DFT results

Q: What does r²SCAN give for CdGa2SnAs4 (I-42m)?
A: The volume is 25.4 Å³/atom.

Task: estimate the derived from the RPA on the spins' coupling (on r²SCAN+U's orbitals) result for the yttrium manganese iron oxide Y2MnFeO6 (P21/c).
Answer: ΔE_RPA = E(FM) − E(lowest antiparallel order) 95 meV per magnetic atom